- CoBe2 (P6/mmm): r2SCAN heat of formation -0.2 eV per atom
- monoclinic BaV3O8 (P2_1/m): HSE06 maximum magnetic moment on an individual atom 0.68 Bohr magnetons, volume magnetization μ_0M 0.00 T, E(lowest non-FM order) − E(FM) -1 meV per magnetic atom
- monoclinic CrTaMo4Te6 (Pm): r2SCAN+rVV10 magnetic moment per atom 0.0 μB per atom
- NiPd2Cu (P4/mmm): r2SCAN maximum magnetic moment on an individual atom 0.94 Bohr magnetons, volume magnetization μ_0M 0.29 T, magnitude of the spin polarization at the Fermi level 57 %, E(lowest non-FM order) − E(FM) 8 meV per magnetic atom
- orthorhombic ZrTi2Ni (Cmcm): r2SCAN modulus of rigidity (G) 32 GPa, elastic modulus 88 GPa
- Cu2O(SeO4) (C2/m): r2SCAN+U heat of formation -0.8 eV per atom
- orthorhombic Ta3N4 (Amm2): r2SCAN magnetic moment per atom 0.0 μB per atom
- double perovskite Ca2NiWO6: r2SCAN+U energy gain ΔE of the spin-spiral (SS) state vs. the lowest collinear state 0.0 meV per magnetic atom, proportion of the spin-twist energy penalty cancelled by competing interactions 10 %, angle away from parallel or antiparallel alignment for the spiral's nearest rotating spins 0.00 degrees, twist rate of the spin spiral 0 ° per nm
- cubic TiIrP (F-43m): HSEsol mean atomic volume 16 Å³ per atom
- orthorhombic YCuS2 (Pnma): r2SCAN D_calc 4.34 g/cc, energy above the lowest-energy combination of other phases -8 meV per atom, crystal binding energy relative to isolated atoms 5.08 eV per atom
- monoclinic YIrO4 (P2_1/c): r2SCAN D_calc 7.88 g/cc, crystal binding energy relative to isolated atoms 5.87 eV per atom
- rhombohedral YScO3 (yttrium scandate) (R3c): r2SCAN magnetic moment per atom 0.0 μB per atom
- tetragonal Be13Si3B6C2 (P-4m2): r2SCAN bulk modulus K 172 GPa
- SnTaO4 (Pnna): r2SCAN+rVV10 magnetic moment per atom 0.0 μB per atom
- monoclinic V2WO7 (P2_1/c): r2SCAN+U+rVV10 D_calc 6.08 g/cc, energy above the lowest-energy combination of other phases 36 meV per atom [observed: V2WO7 (monoclinic, C2): density 5.41 g/cm³ (directly measured, not X-ray)]
- tetragonal GaV2O4 (I-4m2): HSE06 computed direct band gap 1.08 eV, D_calc 5.37 g/cc, energy above the lowest-energy combination of other phases -12 meV per atom
- triclinic GeV2S7 (P-1): r2SCAN+rVV10 mean atomic volume 19 Å³ per atom
- rhombohedral P4S3 (phosphorus sesquisulfide) (R3m): HSE06 computed direct band gap 3.67 eV
- monoclinic FePTe (P2_1/c): HSE06 computed band gap E_g 1.7 eV
- cubic LiTaMnH6 (F-43m): r2SCAN mean atomic volume 6 Å³ per atom
- Sc2FeRh4AlB2 (Pmc21): r2SCAN magnetic moment per atom 0.0 μB per atom
- monoclinic Al2Te3 (aluminum telluride) (Cc): r2SCAN+rVV10 mean atomic volume 32 Å³ per atom
- monoclinic ZrO2 (zirconia) (C2/m), (100) surface plane: r2SCAN ionization potential (IP) 7.4 eV
- tetragonal Ta24Os5Au3 (P4/mmm), (102) surface plane: r2SCAN E_surf 2.6 J m⁻²